[PBE0-D3(BJ)/SMD//B3LYP-D4 with no outer waters] the aqueous conversion of [Au(C2H3N3)(H2O)3]³⁺ (square planar, singlet, ligand bound by 1 ring N, protonated at ring N) to [Au(C2H4N3)(OH)(H2O)2]³⁺ (square planar, singlet, ligand bound by 1 ring N, protonated at ring N ×2), balanced by liquid water; ligand, in any protonation state: 1,2,4-triazole (remark: not checked against measurements): standard Gibbs energy change at 25 °C = -7.0 kJ/mol
[ωB97M-V/SMD//B3LYP-D4 with no outer waters] aqueous conversion of [Mn(C6H4O2)(H2O)4] (octahedral, sextet, ligand bound by 2 phenolic O) to [Mn(C6H4O2)(H2O)3] (trigonal bipyramidal, sextet, ligand bound by 2 phenolic O), balanced by liquid water; ligand, in any protonation state: catecholate (remark: not checked against measurements): standard Gibbs energy change at 25 °C = 4.7 kJ/mol
[LC-ωPBE-D3(BJ)/SMD//B3LYP-D4 with no outer waters] aqueous conversion of [MoO2(C3H4O3)(OH)(H2O)]⁻ (distorted octahedral, singlet, ligand bound by 1 alcohol O and 1 carboxyl O) to [MoO2(C3H4O3)(OH)]⁻ (trigonal bipyramidal, singlet, ligand bound by 1 alcohol O and 1 carboxyl O), balanced by liquid water; ligand, in any protonation state: L-lactate (remark: not checked against measurements): standard Gibbs energy change at 25 °C = -6.9 kJ/mol
[ωB97M-V/SMD//B3LYP-D4 with 12 explicit outer waters and a learned potential's vibrations] aqueous conversion of [Zr(C2H4NO2)(OH)3(H2O)] (octahedral, singlet, ligand bound by 1 amine N and 1 carboxyl O) to [Zr(C2H4NO2)(OH)3(H2O)2] (capped trigonal prismatic, singlet, ligand bound by 1 amine N and 1 carboxyl O), balanced by liquid water; ligand, in any protonation state: glycinate (remark: not checked against measurements; unsure by about 10 kJ/mol): standard Gibbs energy change at 25 °C = 5.0 kJ/mol